{"compound": "Ni₂SnTe₂", "system": "two-dimensional (2D) nanosheet, bilayer, 180° twist, Te on top of Te", "method": "PBEsol+DMFT", "largest persistent d-electron local moment in the paramagnet [Bohr magnetons]": 0.058, "highest instantaneous on-site magnetic moment of the d electrons [Bohr magnetons]": 0.975, "m*/m_band": 1.169}